Computed values

- SrV2O6 (C222, No. 21), holes: HSE06 + spin-orbit coupling (remark: The holes are so heavy that they may hop rather than move in bands, which the calculation assumes) thermopower S with 1e+18 carriers/cm³ at 300 K 671 uV/K, thermopower S with 1e+19 carriers/cm³ at 300 K 473 uV/K, thermopower S with 1e+20 carriers/cm³ at 300 K 280 uV/K, thermopower S with 1e+21 carriers/cm³ at 300 K 116 uV/K